Computed values

Q: What does HSEsol+SOC give for LuHfZr₂N (space group P4/mmm)?
A: The theoretical energy gap is 0.00 eV.

Q: What does evGW0@r2SCAN give for In₄AlAs₄Sb (space group R3m) (+1.5% [11̄00]/[112̄0] shear strain) (remark: doubtful: the result may have an error that comes from the set-up or the analysis)?
A: The theoretical energy gap is 0.53 eV.

Task: estimate the DFT-r2SCAN result for Mg₂Cd₂S₃Te (space group Cmmm).
Answer: theoretical energy gap 0.00 eV

Task: estimate the DFT-HSE06 result for SrAg2GaGe (space group I4mm).
Answer: theoretical energy gap 0.00 eV